Simulation summary

orthorhombic CsBiHgTe3 (space group No. 63) by r2SCAN+rVV10 → electron density of states mass 0.81 m_e, effective density of conduction states at 300 K 1.8e+19 per cm³, distance to the next conduction band 0.79 eV, hole mass 0.61 m_e, hole density of states mass 1.1 m_e, effective density of valence states at 300 K 3e+19 per cm³
rhombohedral AgRuF6 (space group No. 148) by DFT-r2SCAN → electron density of states mass 6.3 m_e, effective density of conduction states at 300 K 3.9e+20 per cm³, distance to the next conduction band of its spin 0.06 eV, hole mass 43 m_e, hole density of states mass 25 m_e, effective density of valence states at 300 K 3.2e+21 per cm³
trigonal Cu2FeIrO4 (space group No. 164) by r2SCAN+U → electron density of states mass 18 m_e, effective density of conduction states at 300 K 2e+21 per cm³, distance to the next conduction band of its spin 0.00 eV, hole mass 3.2 m_e, hole density of states mass 6.9 m_e, effective density of valence states at 300 K 4.6e+20 per cm³
tetragonal Sm4Si2O7S3 (space group No. 141) by DFT-r2SCAN → electron density of states mass 2.5 m_e, effective density of conduction states at 300 K 9.8e+19 per cm³, distance to the next conduction band 0.12 eV, hole mass 11 m_e, hole density of states mass 8.9 m_e, effective density of valence states at 300 K 6.6e+20 per cm³
monoclinic La2Ta2O7F2 (space group No. 12) by DFT-r2SCAN → electron density of states mass 3.6 m_e, effective density of conduction states at 300 K 1.7e+20 per cm³, distance to the next conduction band 0.32 eV, hole mass 2.5 m_e, hole density of states mass 5.9 m_e, effective density of valence states at 300 K 3.6e+20 per cm³
rhombohedral Li3Ni3IO8 (space group No. 166) by r2SCAN+U → electron density of states mass 0.69 m_e, effective density of conduction states at 300 K 1.4e+19 per cm³, distance to the next conduction band of its spin 0.82 eV, hole mass 7.6 m_e, hole density of states mass 14 m_e, effective density of valence states at 300 K 1.4e+21 per cm³
trigonal TlRhVCl6 (space group No. 149) by r2SCAN+U+rVV10 → electron density of states mass 2.7 m_e, effective density of conduction states at 300 K 1.1e+20 per cm³, distance to the next conduction band of its spin 0.15 eV, distance to the conduction bottom of the other spin 0.04 eV, hole mass 5.6 m_e, hole density of states mass 4.8 m_e
Cs2AgCrCl6 (space group Fm-3m) by r2SCAN+U+rVV10 → electron density of states mass 0.87 m_e, effective density of conduction states at 300 K 2e+19 per cm³, distance to the next conduction band of its spin 0.44 eV, hole mass 0.92 m_e, hole density of states mass 5.9 m_e, effective density of valence states at 300 K 3.6e+20 per cm³
Cs6AgBr5 (space group C2/m) by r2SCAN+rVV10 → electron density of states mass 1.4 m_e, effective density of conduction states at 300 K 4.4e+19 per cm³, distance to the next conduction band 0.18 eV, hole mass 10 m_e, hole density of states mass 9.6 m_e, effective density of valence states at 300 K 7.5e+20 per cm³
cubic Cs2SrMgI6 (space group No. 225) by r2SCAN+rVV10 → electron density of states mass 0.33 m_e, effective density of conduction states at 300 K 4.8e+18 per cm³, distance to the next conduction band 0.68 eV, hole mass 1.3 m_e, hole density of states mass 5.3 m_e, effective density of valence states at 300 K 3e+20 per cm³
CsBeAuS2 (space group Cmme) by r2SCAN+rVV10 → electron density of states mass 0.57 m_e, effective density of conduction states at 300 K 1.1e+19 per cm³, distance to the next conduction band 0.02 eV, hole mass 0.27 m_e, hole density of states mass 1.2 m_e, effective density of valence states at 300 K 3.5e+19 per cm³
triclinic C9H6O2 (space group No. 2) by r2SCAN+rVV10 → electron density of states mass 4.5 m_e, effective density of conduction states at 300 K 2.4e+20 per cm³, distance to the next conduction band 0.03 eV, hole mass 3.7 m_e, hole density of states mass 4.2 m_e, effective density of valence states at 300 K 2.1e+20 per cm³
Rb5YO4 (space group Pmmn) by r2SCAN+rVV10 → electron density of states mass 0.47 m_e, effective density of conduction states at 300 K 8.1e+18 per cm³, distance to the next conduction band 1.45 eV, hole mass 5.0 m_e, hole density of states mass 7.3 m_e, effective density of valence states at 300 K 4.9e+20 per cm³
monoclinic Mn2Nb3VO12 (space group No. 7) by r2SCAN+U → electron density of states mass 7.7 m_e, effective density of conduction states at 300 K 5.3e+20 per cm³, distance to the next conduction band of its spin 0.00 eV, distance to the conduction bottom of the other spin 0.26 eV, hole mass 10 m_e, hole density of states mass 8.1 m_e
Sc2S3-type lutetium sesquiselenide by r2SCAN+rVV10 → electron density of states mass 0.88 m_e, effective density of conduction states at 300 K 2.1e+19 per cm³, distance to the next conduction band 0.00 eV, hole mass 0.69 m_e, hole density of states mass 1.1 m_e, effective density of valence states at 300 K 2.9e+19 per cm³
tetragonal RbLiCdSe2 (space group No. 119) by r2SCAN+rVV10 → electron density of states mass 0.21 m_e, effective density of conduction states at 300 K 2.5e+18 per cm³, distance to the next conduction band 1.63 eV, hole mass 0.91 m_e, hole density of states mass 1.7 m_e, effective density of valence states at 300 K 5.7e+19 per cm³
monoclinic Tl4VCl7 (space group No. 12) by r2SCAN+U+rVV10 → electron density of states mass 12 m_e, effective density of conduction states at 300 K 1.1e+21 per cm³, distance to the next conduction band of its spin 1.13 eV, hole mass 1.6 m_e, hole density of states mass 2.4 m_e, effective density of valence states at 300 K 9.5e+19 per cm³
MgAuF6 (space group R-3) by DFT-r2SCAN → electron density of states mass 11 m_e, effective density of conduction states at 300 K 9.6e+20 per cm³, distance to the next conduction band of its spin 0.33 eV, distance to the conduction bottom of the other spin 0.07 eV, hole mass 11 m_e, hole density of states mass 6.9 m_e
monoclinic KTlZnCl4 (space group No. 11) by r2SCAN+rVV10 → electron density of states mass 0.80 m_e, effective density of conduction states at 300 K 1.8e+19 per cm³, distance to the next conduction band 0.60 eV, hole mass 1.8 m_e, hole density of states mass 2.7 m_e, effective density of valence states at 300 K 1.1e+20 per cm³
tetragonal LiCa2NSe (space group No. 123) by DFT-r2SCAN → electron density of states mass 0.39 m_e, effective density of conduction states at 300 K 6.2e+18 per cm³, distance to the next conduction band 1.06 eV, hole mass 0.74 m_e, hole density of states mass 1.8 m_e, effective density of valence states at 300 K 6e+19 per cm³
rhombohedral Ag3TaSe3S (space group No. 160) by r2SCAN+rVV10 → electron density of states mass 0.93 m_e, effective density of conduction states at 300 K 2.3e+19 per cm³, distance to the next conduction band 0.34 eV, hole mass 0.86 m_e, hole density of states mass 0.91 m_e, effective density of valence states at 300 K 2.2e+19 per cm³
tetragonal Ca2AlTaO6 (space group No. 99) by DFT-r2SCAN → electron density of states mass 1.9 m_e, effective density of conduction states at 300 K 6.4e+19 per cm³, distance to the next conduction band 0.00 eV, hole mass 2.8 m_e, hole density of states mass 7.3 m_e, effective density of valence states at 300 K 4.9e+20 per cm³
cubic K2TeBr6 (space group Fm-3m) by r2SCAN+rVV10 → electron density of states mass 0.95 m_e, effective density of conduction states at 300 K 2.3e+19 per cm³, distance to the next conduction band 1.25 eV, hole mass 1.5 m_e, hole density of states mass 7.4 m_e, effective density of valence states at 300 K 5.1e+20 per cm³
tetragonal KBaAmO4 (space group No. 107) by DFT-r2SCAN → electron density of states mass 20 m_e, effective density of conduction states at 300 K 2.2e+21 per cm³, distance to the next conduction band of its spin 0.00 eV, hole mass 7.5 m_e, hole density of states mass 6.4 m_e, effective density of valence states at 300 K 4e+20 per cm³
cubic Cs2RbIrO6 (space group No. 225) by DFT-r2SCAN → electron density of states mass 2.8 m_e, effective density of conduction states at 300 K 1.2e+20 per cm³, distance to the next conduction band 0.31 eV, hole mass 9.5 m_e, hole density of states mass 23 m_e, effective density of valence states at 300 K 2.8e+21 per cm³
monoclinic K6Ti2O7 (space group No. 14) by DFT-r2SCAN → electron density of states mass 0.60 m_e, effective density of conduction states at 300 K 1.2e+19 per cm³, distance to the next conduction band 0.88 eV, hole mass 20 m_e, hole density of states mass 18 m_e, effective density of valence states at 300 K 1.9e+21 per cm³
monoclinic MgZn2TeO6 (space group No. 15) by DFT-r2SCAN → electron density of states mass 0.32 m_e, effective density of conduction states at 300 K 4.6e+18 per cm³, distance to the next conduction band 2.14 eV, hole mass 4.0 m_e, hole density of states mass 13 m_e, effective density of valence states at 300 K 1.1e+21 per cm³
CsPt(HF2)F4 (space group C2) by DFT-r2SCAN → electron density of states mass 9.2 m_e, effective density of conduction states at 300 K 7e+20 per cm³, distance to the next conduction band 0.47 eV, hole mass 17 m_e, hole density of states mass 19 m_e, effective density of valence states at 300 K 2.1e+21 per cm³
PbCu3TeO7 (space group Pnma) by DFT-r2SCAN → electron density of states mass 2.9 m_e, effective density of conduction states at 300 K 1.3e+20 per cm³, distance to the next conduction band of its spin 0.13 eV, hole mass 6.1 m_e, hole density of states mass 7.4 m_e, effective density of valence states at 300 K 5e+20 per cm³
rhombohedral Ba3Sc4O9 (space group No. 166) by DFT-r2SCAN → electron density of states mass 4.7 m_e, effective density of conduction states at 300 K 2.5e+20 per cm³, distance to the next conduction band 0.37 eV, hole mass 1.4 m_e, hole density of states mass 1.5 m_e, effective density of valence states at 300 K 4.6e+19 per cm³
orthorhombic Cs2Ag2TiTe4 (space group No. 21) by r2SCAN+rVV10 → electron density of states mass 0.85 m_e, effective density of conduction states at 300 K 2e+19 per cm³, distance to the next conduction band 0.32 eV, hole mass 0.74 m_e, hole density of states mass 1.1 m_e, effective density of valence states at 300 K 2.7e+19 per cm³
orthorhombic C3H5N (space group No. 62) by r2SCAN+rVV10 → electron density of states mass 0.96 m_e, effective density of conduction states at 300 K 2.4e+19 per cm³, distance to the next conduction band 0.09 eV, hole mass 2.3 m_e, hole density of states mass 2.8 m_e, effective density of valence states at 300 K 1.1e+20 per cm³